Calculated properties

* RhNb [Pmma, No. 51], (1 1 0) surface plane, 5.1 Å thick film: r2SCAN+rVV10 (remark: doubtful: it includes the strain energy of another functional's geometry) surface energy σ 2.88 J/m2
* A15 AuTa3 [Pm-3n, No. 223], Fe at the Ta position (Fe_Ta), substituted fraction x = 1/24: r²SCAN N(E) within ~0.4 eV of E_F 0.987 states/eV per atom, spin polarization near E_F -5.98 %, total magnetic moment per cell 2.626 μB, largest local magnetic moment (spin contribution) 2.711 μB
* Cu3MnSr2As4 [P-4m2, No. 115], P at the As position (P_As) (site 2 of 3), substituted fraction x = 1/16: PBEsol (remark: not the ground state) energy of substitution -0.08 eV
* GaNiPdSc [F-43m, No. 216], neutral Ni-on-Pd antisite (Ni_Pd), supercell size: 32 atoms: TASK N(E) within ~0.4 eV of E_F 0.541 states/eV per atom
* copper(I) dicyanamide [Cmcm, No. 63], Fe at the Cu position (Fe_Cu), substituted fraction x = 1/6: r2SCAN+D3(BJ) (remark: doubtful) total magnetic moment per cell 3 μB, largest local magnetic moment (spin contribution) 2.888 μB
* LaBrI2 [P2_1/m, No. 11], neutral vacant I site (Va_I) (site 2 of 2), pure-element reservoirs, 32-atom supercell: SevenNet-0+D3(BJ) (machine-learned potential) ΔE_f 2.43 eV
* GaAg3Pd12 [P4/mmm, No. 123], Pt at the Ag position (Pt_Ag) (site 1 of 2), substituted fraction x = 1/6: r²SCAN (remark: doubtful) energy of substitution 0.01 eV
* ordered BeCd0.5Hg0.5Te2 [I-4, No. 82], neutral vacant Hg site (Va_Hg), pure-element reservoirs, 40-atom supercell: SCAN (remark: doubtful: it includes the strain energy of another functional's geometry) ΔE_f 2.09 eV
* GaAl6P7 [R3], neutral Al vacancy (site 2 of 2), 28-atom cell: r²SCAN mean radial displacement of the defect's first coordination shell (positive outward) 0.009 Å, largest displacement magnitude among host-lattice atoms 0.032 Å
* ordered Cd0.125Zn0.875S0.875Se0.125 [Pm, No. 6], neutral vacant S site (Va_S) (site 1 of 7), pure-element reservoirs, 32-atom supercell: MACE-MPA-0+D3(BJ) (machine-learned potential) ΔE_f 4.09 eV
* FeMnGe [P31m, No. 157], Al at the Ge position (Al_Ge) (next to 6 Fe and 3 Mn), substituted fraction x = 1/9: r2SCAN+rVV10 N(E) within ~0.4 eV of E_F 0.557 states/eV per atom, spin polarization near E_F -62.00 %, total magnetic moment per cell 47.92 μB, largest local magnetic moment (spin contribution) 3.442 μB
* niobium dioxide [P-1, No. 2], (1 0 0) surface plane, 8.3 Å thick film: optB88-vdW (remark: doubtful: it includes the strain energy of another functional's geometry) surface energy σ 1.05 J/m2
* stannite Cu2HgGeS4 [I-42m]: PET-OMat-S (machine-learned potential) E_f -0.29 eV atom⁻¹
* HBiSe2O6, neutral vacant O site (Va_O) (site 4 of 6) in a sheet, supercell size: 30 atoms: HSE06 (remark: doubtful) ionization potential 5.72 eV
* ordered HfGe0.5Si0.5O4 [Cmmm, No. 65], neutral vacant O site (Va_O) (next to 1 Ge, 1 Hf and 1 Si), pure-element reservoirs, 24-atom supercell: r²SCAN (remark: doubtful) ΔE_f 4.01 eV
* SnMnAg2S4 [I-4, No. 82], Al at the Sn position (Al_Sn), substituted fraction x = 1/4: optPBE-vdW (remark: doubtful: it includes the strain energy of another functional's geometry) energy of substitution -1.62 eV
* AlCu2Zr5 [C2/m, No. 12], Si at the Al position (Si_Al), substituted fraction x = 1/4: r2SCAN+SOC (remark: doubtful: it includes the strain energy of another functional's geometry) energy of substitution -0.32 eV
* PdPt2Co [R-3m, No. 166], (11-20) surface plane, 4.1 Å thick film: PBEsol+SOC N(E) within ~0.2 eV of E_F 1.533 states/eV per atom, largest local magnetic moment (spin contribution) 2.097 μB, highest atom-resolved orbital moment m_L in absolute value 0.105 μB
* Au2BaSiSe4 [I222, No. 23], (0 0 1) surface plane, 8.2 Å thick film: r2SCAN+rVV10 ionization potential 5.66 eV
* H2HgNCl [Pmma, No. 51], isolated sheet, 2-layer stack: r2SCAN+D3(BJ) ionization potential 8.04 eV
* Pb5STe4 [C2/m], (010) surface, 4.5 Å film: HSE06 calculated energy gap 1.59 eV
* Ir5Sc2P2 [P4/mmm, No. 123], neutral vacant Ir site (Va_Ir) (12-fold site), supercell size: 36 atoms: r²SCAN largest displacement magnitude among host-lattice atoms 0.212 Å
* dinickel germanide [P-62m, No. 189], neutral vacant Ni site (Va_Ni) (12-fold site), supercell size: 27 atoms: r2SCAN+rVV10+SOC N(E) within ~0.4 eV of E_F 0.443 states/eV per atom
* Ga4Sc3Ge2 [P-62m, No. 189], (10-10) surface plane, 17.8 Å thick film: r²SCAN N(E) within ~0.2 eV of E_F 0.500 states/eV per atom
* ZrSc6S8 [Fm-3m, No. 225], neutral Zr-on-S antisite (Zr_S) (5-fold site), supercell size: 30 atoms: LDA N(E) within ~0.4 eV of E_F 0.522 states/eV per atom
* Ga2Co3Mn [Cmmm, No. 65]: PBEsol+DMFT largest paramagnetic-state d-shell local moment at long times 3.307 μB, highest instantaneous on-site magnetic moment of the d electrons 3.513 μB
* GaAuBrI3 [P1, No. 1]: rev-vdW-DF2 a 5.956 Å, b-axis lattice constant 6.362 Å, lattice parameter c 7.154 Å, mass density 5.492 g/cm3, ⟨d_NN⟩ 2.533 Å, mean layer spacing 5.321 Å
* CeBaN2 [P6_3/mmc, No. 194], (11-20) surface plane, 7.3 Å thick film: HISS calculated energy gap 1.53 eV
* ordered TaW0.5Mo0.5C2 [P3m1, No. 156], neutral Ta-on-W antisite (Ta_W), supercell size: 32 atoms: mTASK N(E) within ~0.4 eV of E_F 0.470 states/eV per atom
* Ba2ZrSnO6 [Fm-3m], Ga substituting for Sn, 1 in 4: r²SCAN energy of substitution 2.02 eV
* Sr2HFCl2 [P-4m2, No. 115], S at the Cl position (S_Cl), substituted fraction x = 1/16: PBE0 calculated largest spacing between adjacent energy levels near the Fermi level 3.528 eV, calculated HOMO-LUMO energy gap ΔE_HL 2.345 eV, total magnetic moment per cell 1 μB, largest local magnetic moment (spin contribution) 0.738 μB
* cubic double perovskite barium holmium tantalate, (1 1 0) surface plane, 5.9 Å thick film: MS1 (remark: doubtful: it includes the strain energy of another functional's geometry) surface energy σ 1.17 J/m2